First-principles data

We ran DFT (r2SCAN) on MnNiP4 [P2/m] and found that its elastic constant (C11) is 379 GPa, its elastic constant (C12) is 133 GPa, its elastic constant (C13) is 70.9 GPa, its elastic constant (C22) is 241 GPa, its elastic constant (C23) is 49.4 GPa and its elastic constant (C33) is 430 GPa. When Zr2Ga3 [Fdd2] is calculated with DFT (r2SCAN), the elastic constant (C44) is 78.0 GPa, the elastic constant (C55) is 77.3 GPa and the elastic constant (C66) is 66.3 GPa. We ran DFT (r2SCAN) on Y5MgAg4 [P4/mmm] and found that its elastic constant (C11) is 94.2 GPa, its elastic constant (C12) is 50.7 GPa, its elastic constant (C13) is 50.9 GPa, its elastic constant (C33) is 74.7 GPa, its elastic constant (C44) is 35.6 GPa and its elastic constant (C66) is 35.1 GPa. When YSc4Al2 [R-3m] is calculated with DFT (r2SCAN), the elastic constant (C11) is 131 GPa, the elastic constant (C12) is 41.8 GPa, the elastic constant (C13) is 26.1 GPa, the elastic constant (C33) is 140 GPa, the elastic constant (C44) is 41.3 GPa and the elastic constant (C14) is 22.4 GPa. When La6As5P [C2/m] is calculated with r2SCAN+rVV10, the elastic constant (C46) is 18.1 GPa. When MgPdAgAu [F-43m] is calculated with DFT (r2SCAN) (remark: elastically unstable), the elastic constant (C11) is 102 GPa, the elastic constant (C12) is 124 GPa and the elastic constant (C44) is 58.2 GPa. We ran r2SCAN+rVV10 on C18H20CuN2O4 [P-1] and found that its elastic constant (C24) is 0.0 GPa, its elastic constant (C25) is -2.4 GPa, its elastic constant (C26) is -0.2 GPa, its elastic constant (C34) is 6.1 GPa, its elastic constant (C35) is 1.6 GPa and its elastic constant (C36) is 0.0 GPa. We ran DFT (r2SCAN) on Li4As2O7 [P-1] and found that its elastic constant (C11) is 93.7 GPa, its elastic constant (C12) is 31.0 GPa, its elastic constant (C13) is 30.2 GPa, its elastic constant (C22) is 102 GPa, its elastic constant (C23) is 34.8 GPa and its elastic constant (C33) is 88.1 GPa. When Ba2LaZn2TaO8 [P4/mmm] is calculated with DFT (r2SCAN), the elastic constant (C11) is 285 GPa, the elastic constant (C12) is 131 GPa, the elastic constant (C13) is 75.9 GPa, the elastic constant (C33) is 224 GPa, the elastic constant (C44) is 61.4 GPa and the elastic constant (C66) is 109 GPa. We ran r2SCAN+U on FeBPO4(OH)2 [P3221] and found that its elastic constant (C11) is 154 GPa, its elastic constant (C12) is 72.4 GPa, its elastic constant (C13) is 57.3 GPa, its elastic constant (C33) is 167 GPa, its elastic constant (C44) is 30.5 GPa and its elastic constant (C14) is -5.9 GPa. We ran DFT (r2SCAN) on Sr3Ga2Sn2 [Immm] and found that its elastic constant (C11) is 96.9 GPa, its elastic constant (C12) is 16.3 GPa, its elastic constant (C13) is 21.1 GPa, its elastic constant (C22) is 71.8 GPa, its elastic constant (C23) is 17.7 GPa and its elastic constant (C33) is 83.9 GPa. When Zn2CrF6 [P21/c] is calculated with r2SCAN+U, the elastic constant (C44) is 23.8 GPa, the elastic constant (C55) is 30.7 GPa, the elastic constant (C66) is 26.1 GPa, the elastic constant (C15) is -17.2 GPa, the elastic constant (C25) is -5.7 GPa and the elastic constant (C35) is -4.6 GPa.